First-principles data

We ran DFT (PBEsol) on Mg2Pb3S5 (space group No. 166) and found that its Hill-averaged shear modulus G_H is 34.21 GPa, its Young's modulus E in the Hill approximation is 87.46 GPa, its elastic stiffness constant C11 is 100.2 GPa, its elastic stiffness constant C12 is 42.47 GPa and its elastic stiffness constant C13 is 49.19 GPa.
We ran PET-OMAD-S (machine-learned potential) on Sn2Si3Ge5 (space group No. 160) and found that its Hill-averaged shear modulus G_H is 30.45 GPa, its Young's modulus E in the Hill approximation is 78.45 GPa, its elastic stiffness constant C11 is 106.8 GPa, its elastic stiffness constant C12 is 40.80 GPa, its elastic stiffness constant C13 is 35.36 GPa and its elastic stiffness constant C33 is 119.2 GPa.
When HfPtSSe3 (space group No. 6) is calculated with rVV10, the Hill-averaged shear modulus G_H is 21.50 GPa, the Young's modulus E in the Hill approximation is 54.67 GPa and the Hill-averaged Poisson ratio is 0.271.
We ran PET-OMAD-S (machine-learned potential) on In3GaAlN5 (space group No. 160) and found that its Hill-averaged shear modulus G_H is 63.66 GPa, its Young's modulus E in the Hill approximation is 167.1 GPa, its elastic stiffness constant C11 is 242.8 GPa, its elastic stiffness constant C12 is 100.0 GPa, its elastic stiffness constant C13 is 86.72 GPa and its elastic stiffness constant C33 is 310.0 GPa.
When KGaGe (space group No. 194) is calculated with BEEF-vdW (remark: doubtful: the smearing may have much effect on the result), the Hill-averaged shear modulus G_H is 18.00 GPa, the Young's modulus E in the Hill approximation is 43.45 GPa and the elastic stiffness constant C11 is 74.85 GPa.
We ran DFT (PBEsol) on BaPBiO6 (space group No. 149) and found that its Hill-averaged shear modulus G_H is 41.01 GPa, its Young's modulus E in the Hill approximation is 108.3 GPa, its elastic stiffness constant C11 is 206.8 GPa, its elastic stiffness constant C12 is 110.0 GPa and its elastic stiffness constant C13 is 51.58 GPa.
We ran MACE-MPA-0 (machine-learned potential) on TiAl2Si (space group I-4m2) and found that its Hill-averaged shear modulus G_H is 84.81 GPa, its Young's modulus E in the Hill approximation is 205.3 GPa, its elastic stiffness constant C11 is 204.2 GPa, its elastic stiffness constant C12 is 118.3 GPa, its elastic stiffness constant C13 is 51.14 GPa and its elastic stiffness constant C33 is 218.1 GPa.
We ran PET-MAD-S 1.6 (machine-learned potential) on BeZn5S4Te2 (space group No. 156) and found that its Hill-averaged shear modulus G_H is 33.26 GPa, its Young's modulus E in the Hill approximation is 85.33 GPa, its elastic stiffness constant C11 is 111.8 GPa, its elastic stiffness constant C12 is 46.20 GPa, its elastic stiffness constant C13 is 36.16 GPa and its elastic stiffness constant C33 is 128.8 GPa.
We ran DFT-LDA on CsZn4P2As (space group No. 123) and found that its Hill-averaged shear modulus G_H is 27.33 GPa, its Young's modulus E in the Hill approximation is 68.71 GPa, its elastic stiffness constant C11 is 110.5 GPa, its elastic stiffness constant C12 is 21.15 GPa, its elastic stiffness constant C13 is 26.40 GPa and its elastic stiffness constant C33 is 65.65 GPa.
We ran PET-OMat-S (machine-learned potential) on SrCaMgS3 (space group C2/c) and found that its Hill-averaged shear modulus G_H is 35.20 GPa, its Young's modulus E in the Hill approximation is 87.44 GPa, its Hill-averaged Poisson ratio is 0.242, its polycrystalline P-wave velocity is 5.896 km s⁻¹, its isotropic aggregate V_S is 3.439 km s⁻¹ and its Debye temperature Θ_D from the average sound velocity is 398.9 K.
We ran SevenNet-l3i5 (machine-learned potential) on AlB3N3As (space group No. 6) and found that its Hill-averaged shear modulus G_H is 51.19 GPa, its Young's modulus E in the Hill approximation is 135.8 GPa, its Hill-averaged Poisson ratio is 0.326, its polycrystalline P-wave velocity is 7.584 km s⁻¹, its isotropic aggregate V_S is 3.851 km s⁻¹ and its Debye temperature Θ_D from the average sound velocity is 584.9 K.
We ran PET-OMat-S (machine-learned potential) on ScTaN2O (space group No. 26) and found that its Hill-averaged shear modulus G_H is 59.69 GPa, its Young's modulus E in the Hill approximation is 155.9 GPa, its Hill-averaged Poisson ratio is 0.306, its polycrystalline P-wave velocity is 5.422 km s⁻¹, its isotropic aggregate V_S is 2.866 km s⁻¹ and its Debye temperature Θ_D from the average sound velocity is 412.8 K.
We ran DFT (PBEsol) on BaSrCaF6 (space group No. 44) and found that its Hill-averaged shear modulus G_H is 29.64 GPa, its Young's modulus E in the Hill approximation is 78.14 GPa, its highest Gamma-point phonon wavenumber of the calculated cell is 343.9 cm^-1, its ΔE_mix vs. Immm Ba2CaF6 and Immm Sr2CaF6 is 8.291 meV per atom, its Hill-averaged Poisson ratio is 0.318 and its polycrystalline P-wave velocity is 5.058 km s⁻¹.
When Sc6Sn2N (space group No. 225) is calculated with SevenNet-0 (machine-learned potential), the Hill-averaged shear modulus G_H is 13.12 GPa, the Young's modulus E in the Hill approximation is 37.40 GPa, the elastic stiffness constant C11 is 90.41 GPa, the elastic stiffness constant C12 is 79.70 GPa, the elastic stiffness constant C44 is 23.54 GPa and the Hill-averaged Poisson ratio is 0.425.
We ran PET-OMat-S (machine-learned potential) on CaNiAgSi2 (space group No. 119) and found that its Hill-averaged shear modulus G_H is 41.19 GPa, its Young's modulus E in the Hill approximation is 107.8 GPa, its elastic stiffness constant C11 is 142.4 GPa, its elastic stiffness constant C12 is 49.92 GPa, its elastic stiffness constant C13 is 77.66 GPa and its elastic stiffness constant C33 is 155.9 GPa.
We ran DFT (PBEsol) on K2TeO4 (space group I-42m) and found that its Hill-averaged shear modulus G_H is 3.75 GPa, its Young's modulus E in the Hill approximation is 10.52 GPa, its elastic stiffness constant C11 is 28.02 GPa, its elastic stiffness constant C12 is 17.31 GPa and its elastic stiffness constant C13 is 15.05 GPa.
When RbFeO6Cl (space group No. 149) is calculated with DFT (PBEsol), the Hill-averaged shear modulus G_H is 32.83 GPa, the Young's modulus E in the Hill approximation is 84.80 GPa, the elastic stiffness constant C11 is 198.6 GPa, the elastic stiffness constant C12 is 81.51 GPa, the elastic stiffness constant C13 is 18.75 GPa and the elastic stiffness constant C33 is 74.19 GPa.
We ran MACE-MPA-0 (machine-learned potential) on SrErAu2Ga2 (space group No. 164) and found that its Hill-averaged shear modulus G_H is 29.79 GPa, its Young's modulus E in the Hill approximation is 75.91 GPa, its elastic stiffness constant C11 is 123.3 GPa, its elastic stiffness constant C12 is 51.77 GPa, its elastic stiffness constant C13 is 29.58 GPa and its elastic stiffness constant C33 is 67.50 GPa.
We ran r2SCAN meta-GGA on B3 MgTe and found that its Hill-averaged shear modulus G_H is 13.75 GPa, its Young's modulus E in the Hill approximation is 36.79 GPa, its elastic stiffness constant C11 is 48.72 GPa, its elastic stiffness constant C12 is 32.22 GPa and its elastic stiffness constant C44 is 19.37 GPa.
When Sr2GeSiN4 (space group No. 82) is calculated with MACE-MPA-0+D3(BJ) (machine-learned potential), the Hill-averaged shear modulus G_H is 73.55 GPa, the Young's modulus E in the Hill approximation is 187.1 GPa, the elastic stiffness constant C11 is 303.7 GPa, the elastic stiffness constant C12 is 76.15 GPa, the elastic stiffness constant C13 is 96.46 GPa and the elastic stiffness constant C33 is 148.4 GPa.
We ran MACE-MPA-0 (machine-learned potential) on Nb2AsP (space group No. 160) and found that its Hill-averaged shear modulus G_H is 86.43 GPa, its Young's modulus E in the Hill approximation is 220.5 GPa, its elastic stiffness constant C11 is 251.6 GPa, its elastic stiffness constant C12 is 78.73 GPa, its elastic stiffness constant C13 is 140.6 GPa and its elastic stiffness constant C33 is 271.1 GPa.
We ran PET-MAD-S 1.6 (machine-learned potential) on Ti2Ru2C3N (space group No. 65) and found that its Hill-averaged shear modulus G_H is 113.5 GPa, its Young's modulus E in the Hill approximation is 295.4 GPa, its Hill-averaged Poisson ratio is 0.301, its polycrystalline P-wave velocity is 7.463 km s⁻¹, its isotropic aggregate V_S is 3.979 km s⁻¹ and its Debye temperature Θ_D from the average sound velocity is 612.8 K.
When Ni2PtMn (space group No. 123) is calculated with MACE-MPA-0 (machine-learned potential), the Hill-averaged shear modulus G_H is 102.3 GPa, the Young's modulus E in the Hill approximation is 262.5 GPa, the elastic stiffness constant C11 is 282.6 GPa, the elastic stiffness constant C12 is 156.1 GPa, the elastic stiffness constant C13 is 155.1 GPa and the elastic stiffness constant C33 is 323.1 GPa.
We ran DFT (PBEsol) on Hg6S2Te3Se (space group P1) and found that its Hill-averaged shear modulus G_H is 13.97 GPa, its Young's modulus E in the Hill approximation is 38.21 GPa, its highest Gamma-point phonon wavenumber of the calculated cell is 255.3 cm^-1, its ΔE_mix vs. Cmc21 Hg3SSe2 and Cmc21 Hg3STe2 is 2.925 meV per atom, its Hill-averaged Poisson ratio is 0.367 and its polycrystalline P-wave velocity is 2.903 km s⁻¹.
When CaZn3Au4 (space group No. 123) is calculated with PET-MAD-S 1.6 (machine-learned potential), the Hill-averaged shear modulus G_H is 14.81 GPa, the Young's modulus E in the Hill approximation is 42.07 GPa, the elastic stiffness constant C11 is 119.1 GPa, the elastic stiffness constant C12 is 62.24 GPa, the elastic stiffness constant C13 is 79.91 GPa and the elastic stiffness constant C33 is 107.8 GPa.
We ran rigid-ion Morse (force field) on Ba3SiO5 (space group P-43m) and found that its Hill-averaged shear modulus G_H is 29.85 GPa, its Young's modulus E in the Hill approximation is 76.79 GPa, its elastic stiffness constant C11 is 88.74 GPa, its elastic stiffness constant C12 is 45.51 GPa, its elastic stiffness constant C44 is 37.05 GPa and its Hill-averaged Poisson ratio is 0.286.
When NaMgCuSe2 (space group P2/c) is calculated with MACE-MPA-0 (machine-learned potential), the Hill-averaged shear modulus G_H is 7.39 GPa, the Young's modulus E in the Hill approximation is 19.53 GPa, the Hill-averaged Poisson ratio is 0.321, the polycrystalline P-wave velocity is 2.786 km s⁻¹, the isotropic aggregate V_S is 1.432 km s⁻¹ and the Debye temperature Θ_D from the average sound velocity is 163.8 K.
We ran MACE-MPA-0 (machine-learned potential) on InGa2As2Sb (space group No. 8) and found that its Hill-averaged shear modulus G_H is 22.74 GPa, its Young's modulus E in the Hill approximation is 58.93 GPa, its Hill-averaged Poisson ratio is 0.296, its empirically estimated Vickers hardness is 3.434 GPa, its polycrystalline P-wave velocity is 3.876 km s⁻¹ and its isotropic aggregate V_S is 2.088 km s⁻¹.
We ran DFT (PBEsol) on LaInF6 (space group No. 148) and found that its Hill-averaged shear modulus G_H is 19.78 GPa, its Young's modulus E in the Hill approximation is 45.44 GPa, its elastic stiffness constant C11 is 47.09 GPa, its elastic stiffness constant C12 is -5.25 GPa and its elastic stiffness constant C13 is 19.09 GPa.
We ran PET-OMAD-S (machine-learned potential) on B3P2N (space group P3m1) and found that its Hill-averaged shear modulus G_H is 130.3 GPa, its Young's modulus E in the Hill approximation is 320.8 GPa, its elastic stiffness constant C11 is 341.6 GPa, its elastic stiffness constant C12 is 145.6 GPa, its elastic stiffness constant C13 is 78.12 GPa and its elastic stiffness constant C33 is 508.0 GPa.
When InGa5As6 (space group No. 157) is calculated with DFT (PBEsol), the Hill-averaged shear modulus G_H is 38.83 GPa, the Young's modulus E in the Hill approximation is 97.54 GPa, the elastic stiffness constant C11 is 123.6 GPa, the elastic stiffness constant C12 is 44.44 GPa and the elastic stiffness constant C13 is 29.80 GPa.
When TiAlB4 (space group No. 191) (superlattice, 1/1 stacking) is calculated with PET-MAD-S 1.6 (machine-learned potential), the Hill-averaged shear modulus G_H is 111.2 GPa, the Young's modulus E in the Hill approximation is 280.9 GPa, the elastic stiffness constant C11 is 506.5 GPa, the elastic stiffness constant C12 is 43.44 GPa, the elastic stiffness constant C13 is 82.04 GPa and the elastic stiffness constant C33 is 361.3 GPa.